Calculated properties

Within ωB97M-V/C-PCM//B3LYP-D4, the aqueous reaction HCl + GeF(OH)2(OSiH3) → SiH3(OH) + GeFCl(OH)2 (undissociated molecules at 1 mol/L in pure water, no explicit solvent) (remark: checked against only a few measurements) is found to have a free energy of reaction ΔG_r (T = 25 °C) of -18.5 kJ mol⁻¹.
gaseous PMe2(OSiMe3) (name: dimethyl(trimethylsiloxy)phosphine) was studied in PBE0-D3(BJ)//ωB97X-D3(BJ) (remark: not checked against measurements), where its IE_v equals 8.12 eV and its AIE equals 7.21 eV.
W on Sc's site at the coherent twin boundary on (111) in Al3Sc (space group Pm-3m) (a mirror twin) was studied in r2SCAN (VASP) (remark: not checked against measurements; the reference site may not be converged; no larger than its uncertainty), where its change in the fault energy per 1% of sites (of the Sc sites, estimated for a dilute random solution) equals 0.0 mJ/m².
Within DD-r2SCAN, As on Si's site next to a vacancy of C in 4H-SiC (space group P63mc) (on the hexagonal site of Si and the quasi-cubic site of C, net spin 0 μB at charge +3 and 1 μB at charge +2) (remark: the pair isn't bound at some charges) is found to have a mass-weighted displacement ΔQ between charge states +3 and +2 of 1.87 amu^½ Å and a peak atomic displacement for the +3/+2 charge-state pair of 0.20 Å.
Within LAK on r2SCAN geometries, an In atom (neighbours O at 2.05, 2.12, 2.16, 2.29 and 2.44 Å; nearest metal Ga at 2.98 Å; 2.03 Å from the defect) with the most spin in its sphere at an O vacancy (charge +1; the missing O was bonded to 2 In and 2 Ga; nearest metals In at 2.0 Å, Ga at 2.1 Å, Ga at 2.3 Å, In at 2.6 Å and Zn at 2.9 Å) in InGaZnO₄ (amorphous) (remark: not checked against measurements; a learned potential made the glass; it may ionize in a larger cell; the isotropic part lacks core polarization; this form is never the stable one in HSE06) is found to have a Fermi contact term for ¹¹⁵In of 1762 MHz, a ¹¹⁵In hyperfine coupling tensor principal component (smallest in magnitude) of 1703 MHz, a ¹¹⁵In hyperfine coupling tensor principal component (intermediate in magnitude) of 1706 MHz and a ¹¹⁵In hyperfine interaction along the principal axis of strongest coupling of 1877 MHz.
the gas-phase reaction [La(vinyl)3]2 → 2 La(vinyl)3 was studied in PBE0-D3(BJ) (remark: not checked against measurements), where its dissociation enthalpy at 298 K equals 186.0 kJ mol⁻¹ and its molar reaction entropy Δ_rS_m at 298 K and 1 bar equals 209 J/(mol K).
Within B2GP-PLYP-D3(BJ)//ωB97X-D3(BJ), the gas-phase dissociative electron attachment e⁻ + AlMe3(NH3) → AlMe2(NH3) + CH3⁻ (remark: not checked against measurements) is found to have a 0 K thermochemical limit for the reaction of 3.66 eV.
Within harmonic transition-state theory on optB88-vdW//rev-vdW-DF2, CH₂CHCHCH₂* → CH₂CHCHCH* + H* on the Si-terminated tetragonal MoSi₂(112) surface (remark: the same calculation in rev-vdW-DF2 missed its lab check on barriers) is found to have a log₁₀ of the forward rate constant k_f (s⁻¹) at 200 °C of -3.2, a log₁₀ of the forward rate constant k_f (s⁻¹) at 300 °C of -0.4, a log₁₀ of the forward rate constant k_f (s⁻¹) at 400 °C of 1.6, a log10(k_rev/s⁻¹) at 300 °C, per site at unit coverages of 1.1 and a log10 of the probability of reaction per surface impingement from the gas at 300 °C of -0.1.
gaseous AgCl(CNMe) (name: chloro(methyl isocyanide)silver) was studied in ωB97M-V without VV10//ωB97X-D3(BJ), where its dipole moment μ equals 11.80 D.
The initial uptake of bis(cyclopentadienyl)ruthenium after the inhibitor bis(dimethylamino)dimethylsilane (100 Pa; a layer with a one-molecule gap in each cell wherever it stays) on pristine TiN(100) against an amorphous SiO₂ surface carrying 4.1 OH groups per nm² (partial pressure of the precursor: 10 Pa) was studied in transition-state theory on optB88-vdW//r2SCAN+rVV10 (no better than guessing on published processes) (remark: r2SCAN+rVV10 missed its lab check on sticking probabilities; first steps on ideal surfaces, not a film's selectivity; one patch of a glass that a learned potential made; the limits are for a further step that takes 1 s or no time; the slab has a lower form; this approach missed its lab check on selectivity; uptake on SiO2 may be too high; uptake on TiN(100) is rough), where its lower-bound estimate of the decadic logarithm of the uptake-rate ratio of TiN(100) to SiO₂ at 350 °C equals 6.9 and its upper limit of the common logarithm of the ratio of the uptake rate on the (100) surface of TiN to that on SiO₂ at 350 °C equals 9.9.
Within HSE06, a substitutional fluorine impurity (F_O) in an amorphous oxide of In and Zn in the atomic ratio 1:2 (4-fold O site, pre-defect Zn–O distances 1.88/1.92/1.94/2.12 Å) (remark: a learned potential made the glass; not checked against measurements; one site in one model) is found to have an E_CBM - E(+/-) of -1.26 eV.
Within transition-state theory on r2SCAN+rVV10, aniline adsorbed on Si(110) surface with each topmost Si atom capped by one hydrogen atom (simulation cell cross-section 1.25 nm²) (remark: not checked against measurements) is found to have an Arrhenius activation energy of molecular desorption at 250 °C of 0.38 eV, a log10(ν_des / s⁻¹) for desorption of the intact molecule at 250 °C of 16.5, a log10 of the rate coefficient for molecular desorption in s⁻¹ at 150 °C of 12.0 and a log10 of the rate coefficient for molecular desorption in s⁻¹ at 250 °C of 12.9.